| compound | symmetry | case | functional | remark | isotropic ¹⁷O HFCC [MHz] | anisotropic ¹⁷O hyperfine coupling constant b (A∥ = a + 2b) [MHz] | ¹⁷O nuclear quadrupole coupling e²Qq/h [MHz] | N↑ − N↓ in the atom's Voronoi cell [electrons] |
|---|---|---|---|---|---|---|---|---|
| orthorhombic HfO2 | Pca21 | (Mg_Hf + C_O) complex, charge +1, spin 1/2, on the O site with 3 Hf at a mean 2.10 Å, about C1 symmetry, nucleus: O with 1 Mg at 2.03 Å and 3 Hf at 2.14 to 2.22 Å, 3.21 Å from the atom with the most spin | DD-PBE0 on HSE06 geometries | the electron may be partly the host's own | -8.68 | -2.09 | 1.46 | 0.019 |